First-principles data

| crystal | space group | theory | energy of mixing ΔE_mix (reference states: TiN and HfN, both in space group P6̄m2) [meV per atom] |
|---|---|---|---|
| Hf2TiN3 | R32 | SevenNet-0 (machine-learned potential) | -10.80 |